Within MACE-MPA-0 (machine-learned potential), rhombohedral Hf2Zr2C3N [R3m, #160] (uniaxially strained by +0.75% along [0001]) is found to have a strain energy Es of 0.978 meV per atom and a uniaxial stress (+ tensile, − compressive) of 3.302 GPa.
Within PET-OMAD-S (machine-learned potential), zinc-blende cadmium telluride (+1% strain along [001], no Poisson relaxation) is found to have a strain energy Es of 0.581 meV per atom and a uniaxial stress (+ tensile, − compressive) of 0.533 GPa.
Within SevenNet-l3i5 (machine-learned potential), monoclinic ZrW3Si8 [Cm, #8] (remark: doubtful: it relaxed to a cell whose proportions differ from the given one's by over 8%) is found to have an average volume per atom of 14.7 Å³ per atom.
Within MACE-MPA-0 (machine-learned potential), tetragonal WCrO6 [P4/mmm, #123] (remark: without LO-TO splitting) is found to have a highest optical phonon frequency at Γ of 719 cm⁻¹.
Within DFT (PBE), monoclinic NaCu3F7 [C2/c, #15] (biaxially strained by -4.5% in the (010) plane, cell otherwise fixed) (remark: doubtful: the cells may be in different spin or electronic states, so their differences needn't come from the stated change) is found to have a largest atomic spin magnetic moment of 0.686 Bohr magnetons and a strain energy Es of 33.65 meV per atom.
orthorhombic Cs3NiFeO4 [Cmcm, #63] was studied in DFT (r2SCAN), where its magnetic moment per atom equals 0.33 μ_B/atom.
cubic niobium monoxide [Pm-3m, #221] ((001) in-plane biaxial strain of -2%) was studied in DFT-LDA, where its DOS near EF (about ±0.2 eV) equals 0.377 states/eV per atom.
trigonal ordered Ga0.5Al0.5As [P3m1, #156] was studied in DFT (PBE), where its average volume per atom equals 23.7 Å³ per atom.